formula, system, theory, remark, adsorbate Ti–C bond length [angstrom], max. Ti-Cl bond length (adsorbate) [angstrom]
Ti(N(CH3)2)2Cl2 adsorbed on Al-terminated Al3Ti(110) precovered with 2.9 N(CH3)2 per nm², 1.4 nm² cell, rev-vdW-DF2, "the layer rearranges into a higher form than its reference, and a lower one may exist", 2.63, 2.61